Simulation summary

When HfPt8 (I4/mmm, No. 139) is calculated with PET-OMat-S (machine-learned potential), the bulk modulus B is 229 GPa.